First-principles data

Compound & Space group & Method & Remark & Result \\
\hline
Ba$_2$HBr$_2$F & No. 115 & r2SCAN+rVV10 & - & rms displacement along one axis at 298 K (Ba) 0.101 Å; rms displacement along one axis at 298 K (H) 0.164 Å; rms displacement along one axis at 298 K (Br) 0.119 Å; rms displacement along one axis at 298 K (F) 0.116 Å \\
Ca(HF$_2$)$_2$ & No. 70 & r2SCAN & without LO-TO splitting & highest zone-center phonon 1485 cm-1 \\
SrGa$_2$P$_2$ & No. 166 & HSE06+SOC & - & undoped Seebeck coefficient (a, 300 K) -322 μV/K; undoped Seebeck coefficient (a, 600 K) -258 μV/K; undoped Seebeck coefficient (a, 900 K) -228 μV/K; undoped Seebeck coefficient (c, 300 K) 891 μV/K; undoped Seebeck coefficient (c, 600 K) 487 μV/K; undoped Seebeck coefficient (c, 900 K) 356 μV/K \\
BaS3 & P-421m & r2SCAN+rVV10 and r2SCAN & - & strongest Raman line 457 cm-1; strongest Raman line percent of area 30; strongest Raman line efficiency 1000 ×10⁻⁹ per cm per sr; total Raman efficiency 3500 ×10⁻⁹ per cm per sr; mean electronic permittivity 5.61 \\